DFT results

1. Zr5Ru [C2/m], (100)-oriented surface, d_slab = 20.5 Å: DFT-LDA work function 3.66 eV
2. Ni3AuSb8 [R-3]: BEEF-vdW (remark: doubtful: it includes the strain energy of another functional's geometry) energy of formation -0.10 eV per atom
3. SrSn2Ge2 [P-3m1]: HSE06 hybrid DFT density of states within about 0.2 eV of the Fermi level 0.218 states/eV per atom
4. Rb2PdPtO4 [Pm], neutral v_O (site 1 of 2), relative to the pure elements, supercell of 32 atoms: AM05 (remark: doubtful: it includes the strain energy of another functional's geometry) defect formation energy 2.86 eV